Calculated properties

## uncoated rutile-phase TiO2(110), ordered monolayer of the sulfonic acid C6H6O3S (R-SO3H → RSO3* + H*, R = phenyl, H* on a surface anion), 3.49 molecules per nm², 2 per cell
r2SCAN+rVV10 on rev-vdW-DF2 geometries results
remark: this kind of calculation missed its lab check; sensitive to the slab's thickness; such changes were mostly too negative
ΔWF upon coating (vacuum-level offset, band bending not included): -1.30 eV

## a-Ga-Zn-O (cation ratio Ga:Zn = 1:5), Ga atom (with a share of the trapped electrons; neighbours O at 1.84, 1.86 and 1.95 Å; nearest metal Ga at 2.41 Å; 2.73 Å from the defect) at interstitial H (charge -1; as a hydroxyl; nearest metals Ga at 2.3 Å, Zn at 2.6 Å, Zn at 2.7 Å, Ga at 2.7 Å and Ga at 3.4 Å)
LAK ΔSCF on r2SCAN geometries results
remark: not checked against measurements; a learned potential made the glass; metals trap two of the electrons, and in HSE06 such forms are almost never as stable as charge +1; without the cell's charged background, about 0.2 eV higher per unit of positive charge
Ga 2p chemical shift in binding energy, referenced to the average of all Ga sites in the defect-free film: -0.72 eV

## boron ingress at the (100) face of tungsten, 1.2 B atoms/nm², from its most stable site up to 2.15 Å deep to that 2.15 to 4.3 Å deep
r2SCAN+rVV10 + harmonic transition-state theory on rescaled rev-vdW-DF2 geometries and vibrations results
remark: not checked against measurements; a host atom moved far off its site; a lower route may have been missed
log₁₀ rate constant (s⁻¹) at 200 °C: -25.4
log₁₀ rate constant (s⁻¹) at 300 °C: -18.8
log₁₀ rate constant (s⁻¹) at 400 °C: -14.1

## the reaction Al(CH3)3* → Al(CH3)2* + CH3* on Al/Sc-terminated Al3Sc(111) precovered with 2.5 Me-amd per nm², 2.03 nm² cell, Me-amd: N,N'-dimethylacetamidinate
RPBE//rev-vdW-DF2 results
remark: the barrier may be too high, as the path starts above the reactants' lowest state; the surface itself rearranges; the layer rearranges into a higher form than its reference, and a lower one may exist; the clean surface's cell may differ in width; the top lies below the separated reactants or products
transition-state energy relative to that on the clean surface, both referenced to the gas phase: 0.65 eV

## substitutional Ag replacing one Si atom in the outermost plane of the Si-terminated C49-TiSi2(021) surface, axes a < c < b
rev-vdW-DF2 results
remark: this method missed its lab check on pure metals; the real surface would probably be partly covered by its own adatoms
E_f(Ag_Si) with respect to solid Ag and Si: 0.51 eV
solute segregation energy (zero at the corresponding site 5.4 Å deep, negative where this site is more stable): -1.14 eV

## hexagonal La2O3(0001) hydroxylated to 10.0 OH groups per nm², band of the O-H stretch of weakly hydrogen-bonded OH bonded to three La (the higher in wavenumber of 2 such; one mode per cell) at the reacting site before the step O-HfCl3* + H2O → O-HfCl2(OH)* + HCl (earlier: HfCl4 binds at O-H and loses Cl as HCl), 1.2 nm² cell
DFT-PBEsol results
remark: such values missed their lab check in r2SCAN+rVV10; one of several forms of this termination
ν̃_harm: 3606 cm^-1

## non-crystalline In2O3, reaction In-O + H2S → In-SH + H-O of one molecule with one In-O bond, at one 2.36 Å bond picked for a low transition state, with the attacked In bonded to 6 O, and the leaving O to 4 In at angles of 93°, 93° and 134° to the bond
r2SCAN+rVV10 results
remark: this method missed its lab check on reaction energies; a learned potential made the glass; other bonds change too; the search is unsure in glasses with a metal; the molecule falls apart with no barrier
reaction energy relative to the gas-phase molecule and the pristine glass (negative = exothermic): 1.39 eV

## an extra F atom in amorphous Ta50C25N25, in one cell, at the highest saddle of the easiest endless path, with nearby atoms Ta 2.03, Ta 2.11, Ta 2.18 Å away, without zero-point energy
RPBE on rescaled r2SCAN geometries results
remark: not checked against measurements; for H in metallic glasses such barriers are mostly above the measured ones; a learned potential made the glass
per-atom permeation barrier relative to gaseous F2: -0.34 eV
diffusion activation energy: 2.64 eV

## PtAl (P213), rearranged defect that replaces one Al with N
RPBE + defect scattering theory results
remark: not checked against measurements; only the initial slope, as a whole at.% may add far less; may not be converged with the cell's size; less reliable, as a host atom has left its site; spin-orbit coupling would change it
dilute-limit defect resistivity per at.%: 185 μΩ cm per at.%

## rearranged form of bare monoclinic HfO2(001), then modified (O replaced by 2 F: 0.9 per nm²), recoil ejection of HfF from the surface, kick along the outward normal to the group HfF as a whole with ligands that it shared with its neighbours, which has 5 Hf-O and 1 F-Hf bonds to the surface and whose Hf lies 1.20 Å below the highest atom, 1.06 nm² cell at 0 K
RPBE on r2SCAN geometries results
remark: not checked against measurements
E_removal (neutral HfF to infinite separation, unrelaxed): 19.86 eV

## reaction Al(N(CH3)2)(dmap)* → Al(N(CH3)2)* + dmap* on Al-terminated NiAl(100), dmap: 1-dimethylamino-2-propoxide
rev-vdW-DF2 results
remark: this method missed its lab check; only an estimate, as no saddle converged
transition-state energy relative to the adsorbed reactant: 1.03 eV

## amorphous Ga2O3 (a-Ga2O3), O atom (neighbours Ga at 1.81 Å (which has 4 O), Ga at 1.86 Å (5 O), Ga at 2.15 Å (5 O)), defect-free, quenched sample 6, 1 eV broadening, energy scale calibrated to ZnO's measured peak
r2SCAN with a full core hole results
remark: such values missed their lab check; a learned potential made the glass
onset energy of the oxygen K-edge NEXAFS spectrum at the 0.25 Mb level: 532.40 eV
E_centroid (O K-edge XAS, 528–548 eV): 538.88 eV
energy of the 1st of 4 peaks in the oxygen K-edge X-ray absorption spectrum: 534.0 eV
absorption peak position E_peak at the O K edge (peak 2 of 4): 538.2 eV
E_peak (O K-edge absorption, peak 3 of 4): 540.0 eV
location of the 4th of 4 maxima in the O K-edge absorption cross-section: 546.3 eV

## monoclinic ZrO2, (Al_{Zr}–Ta_{Zr}) defect complex, charge -1, spin 1/2, about C1 symmetry, nucleus: Zr with 7 O at 2.04 to 2.28 Å, 3.4 Å from the atom with the most spin
DFT-HSE06 results
remark: not checked against measurements
CQ(⁹¹Zr): -20.0 MHz
asymmetry of the EFG tensor: 0.26

## fluorine-terminated (0001) surface of α-quartz SiO2 (9.7 F atoms per nm²), etch step (*O)2SiF2 + HF(g) + NH3(g) → (*O)SiF3 + *OH + NH3(g) (HF breaking the Si-O back bond, with NH3 as the proton's relay), 1.44 nm² cell
transition-state theory on rev-vdW-DF2//r2SCAN+rVV10 results
remark: r2SCAN+rVV10 missed its lab check on barriers; a barrierless path may exist; a higher saddle may lie on the way; the products lie above the transition state; the saddle covers only a later part of the step
lg(k/s⁻¹) for surmounting the energy barrier from the path's initial geometry at 25 °C: 10.9
lg(k/s⁻¹) for surmounting the energy barrier from the path's initial geometry at 250 °C: 11.7
lg(k/s⁻¹) for surmounting the energy barrier from the path's initial geometry at 600 °C: 12.2

## amorphous Ga-Zn oxide (Ga:Zn = 1:1), O atom (neighbours Ga at 1.89 Å (which has 4 O), Ga at 1.97 Å (4 O), Zn at 1.97 Å (4 O), Zn at 2.29 Å (4 O); 2.53 Å from the defect) at an O vacancy holding one H (charge +1; as H on metal; the missing O was bonded to 1 Ga and 3 Zn; nearest metals Zn at 1.7 Å, Zn at 2.0 Å, Ga at 2.1 Å, Zn at 2.9 Å and Ga at 3.4 Å)
LAK on r2SCAN geometries results
remark: such values missed their lab check; a learned potential made the glass; the sign means little, as η is near 1
¹⁷O quadrupolar coupling constant C_Q: -2.14 MHz
asymmetry ηQ of the quadrupole coupling tensor: 0.97

## a-In-Ga-O (cation ratio In:Ga = 2:1), In atom (neighbours O at 2.16, 2.19, 2.24, 2.24 and 2.29 Å; H at 1.89 Å; nearest metal In at 3.29 Å; 1.89 Å from the defect) at an O vacancy holding one H (charge +1; as H on metal; the missing O was bonded to 4 In; nearest metals In at 2.0 Å, In at 2.2 Å, In at 2.3 Å, In at 2.6 Å and In at 3.6 Å)
DFT-r2SCAN results
remark: not checked against measurements; a learned potential made the glass; without the cell's charged background, about 0.2 eV higher per unit of positive charge; with the core hole its sign may differ
initial-state contribution to the In 1s binding energy shift from the average over In atoms in the defect-free film: 0.33 eV
defect-induced initial-state shift in the In 1s binding energy of the same atom: 0.26 eV

## Ni substituting for Ru at the RuAl(110)/Ta-terminated WC-type TaN(0001) coincidence interface, one solute atom per 1.51 nm², matched at 6:10 surface cells, rotated by 24.7°, TaN strained by 1.6% and -0.5%
DFT-PBEsol results
remark: not checked against measurements; an idealized interface, with no sites tried inside the TaN
ΔE_seg for the lowest-energy segregation site, bulk RuAl substitutional reference (negative = attractive): 0.00 eV

## a-In-Zn-O (cation ratio In:Zn = 2:1), In atom (bonded to 5 O; to 6 O without the defect; 3.93 Å from the defect) at an O vacancy (charge +2; the missing O was bonded to 4 In and 1 Zn; nearest metals In at 2.3 Å, In at 2.3 Å, Zn at 2.4 Å, In at 2.4 Å and In at 2.5 Å)
HSE06 on r2SCAN geometries results
remark: such values missed their lab check, which had only other elements; a learned potential made the glass
QCC C_Q for In-115: -158 MHz

## a free-standing (101) film of 6 cation layers cut from anatase (I41/amd) TiO2, 2×1 cell, bare, doped with 2 Y for Ti and 1 O vacancy per 39 Å² cell, dopants in the second cation layer
one-shot HSE06 on r2SCAN+rVV10 orbitals and geometries results
remark: not checked against measurements; one-shot gaps come out too wide in this compound; the k-mesh can miss a band edge
electron affinity (EA) at the face closest to the dopants: 3.66 eV
electron affinity Eea of the film face away from the dopants: 4.13 eV
calculated band gap (counting any surface states): 4.27 eV

## the aqueous cleavage of the Si-O bond of SiF3-OSi(OH)3 (a cluster model of SiO2) by HF2⁻, 4 further explicit waters, etchant at 1 mol/L, associative path
B3LYP-D4/C-PCM results
remark: this method missed its lab check
Gibbs free energy rise ΔG (25 °C, between the two barrier-defining points of ωB97M-V): 24.1 kJ/mol

## a-In-Ga-O (cation ratio In:Ga = 1:1), In atom (bonded to 6 O at 2.08 to 2.49 Å), defect-free, quenched sample 6
HSE06 on r2SCAN geometries results
remark: such values missed their lab check, which had only other elements; a learned potential made the glass
QCC C_Q for In-115: -227 MHz

## adsorbate-free Ta (110) facet, C atom (in C5H5Ru; bonded to H, 2 C and Ru; one of 5 alike) of the adsorbed product of the step RuCp2 → Ru(C5H5)* + C5H5*, coverage 0.81 per nm²
RPBE ΔSCF on r2SCAN+rVV10 geometries results
remark: not checked against measurements; the product may have lower forms
EB(C 1s) + Φ(adsorbate-free surface) − EB(C 1s, C bonded to H, 2 C and Ru in RuCp2 gas): -1.10 eV

## gas-phase ion-pair formation e⁻ + TeMePh → TePh⁻ + CH3⁺ + e⁻
CCSD(T)//ωB97X-D3(BJ) results
remark: not checked against measurements
thermochemical threshold Eth(0 K): 9.86 eV

## B-Nb2O5, point defect Pt_{Nb}
DFT-HSE06 results
remark: spin-orbit coupling matters here, and is left out; less sure for a partly filled d or f shell; a lower state may be missing; a charge may not be stable; the host's gap is unsure
trap level Et − Ev (-1/-2): 3.51 eV
trap depth Ec − Et (-1/-2): 0.57 eV
trap level Et − Ev (-2/-3): 3.58 eV
trap depth Ec − Et (-2/-3): 0.50 eV

## amorphous In-Ga-Zn oxide (In:Ga:Zn = 1:1:4), O atom (bonded to 4 Zn; 3.74 Å from the defect) at an O vacancy holding one H (charge +1; as H on metal; the missing O was bonded to 1 Ga and 2 Zn; nearest metals Ga at 1.8 Å, Zn at 2.1 Å, Zn at 2.8 Å, Zn at 3.2 Å and Zn at 3.3 Å)
DFT-r2SCAN results
remark: such values missed their lab check; a learned potential made the glass
¹⁷O quadrupolar coupling constant C_Q: 3.10 MHz
asymmetry ηQ of the quadrupole coupling tensor: 0.53

## the gas-phase protolysis WO(NH2)2Cl2 + NH3 → WO(NH2)3Cl + HCl
ωB97M-V//ωB97X-D3(BJ) results
quantum tunnelling correction factor at 100 °C from the Eckart model for the highest transition state: 1.1
quantum tunnelling correction factor at 200 °C from the Eckart model for the highest transition state: 1
quantum tunnelling correction factor at 300 °C from the Eckart model for the highest transition state: 1
quantum tunnelling correction factor at 400 °C from the Eckart model for the highest transition state: 1

## In-Ga-Zn oxide (amorphous, 2:3:1 metal atomic ratio), Ga atom (bonded to 5 O; 3.88 Å from the defect) at an O vacancy holding one H (charge +1; as H on metal; the missing O was bonded to 1 In, 1 Ga and 2 Zn; nearest metals Zn at 1.9 Å, Zn at 2.0 Å, Ga at 2.1 Å, In at 2.4 Å and In at 3.3 Å)
LAK on r2SCAN geometries results
remark: such values missed their lab check; a learned potential made the glass; the sign means little, as η is near 1
C_Q(⁷¹Ga): -10.8 MHz

## ZrO2 + 6.25 at.% Mg + 12.5 at.% Ta (cation basis), orthorhombic Pbca, antipolar, stress-free, one quasi-random Zr26Ta4Mg2O64 cell
HSE06 on r2SCAN+rVV10 geometries results
remark: not checked against measurements
energy relative to the polar orthorhombic Pca2_1 phase: -0.4 meV per formula unit

## cubic SrTiO3 (Pm-3m), point defect Co_{Sr}
DFT-HSE06 results
remark: this method missed its lab check
lowest charge state that is stable: 0.00 e

## amorphous Ga-Zn oxide (Ga:Zn = 2:1), Ga atom (bonded to 4 O at 1.81 to 1.88 Å) (the higher in coupling of 2 such), defect-free, quenched sample 5
DFT-r2SCAN results
remark: such values missed their lab check; a learned potential made the glass; the sign means little, as η is near 1
C_Q(⁷¹Ga): 14.3 MHz
asymmetry ηQ of the quadrupole coupling tensor: 0.91

## reaction MoH2(EtCp)2* → MoH2(cyclo[C(CHCH3)CHCHCHCH])(EtCp)* + H* on Mo(110) precovered with 9.1 NH per nm², 1.75 nm² cell
RPBE//rev-vdW-DF2 results
remark: the layer rearranges into a higher form than its reference, and a lower one may exist; an adsorbate's ring lies on the surface, and has nearly left its metal; the layer has a lower arrangement that the search missed; the reactant is unbound in this method, so this means little
transition-state energy relative to the adsorbed reactant: 0.73 eV

## a-In-Zn-O (cation ratio In:Zn = 1:2), O atom (bonded to 2 In and 2 Zn; 3.47 Å from the defect) at an O vacancy (charge +2; the missing O was bonded to 2 In and 2 Zn; nearest metals Zn at 2.2 Å, In at 2.5 Å, In at 2.6 Å, Zn at 2.7 Å and Zn at 3.1 Å)
LAK on r2SCAN geometries results
remark: such values missed their lab check; a learned potential made the glass
¹⁷O quadrupolar coupling constant C_Q: -3.61 MHz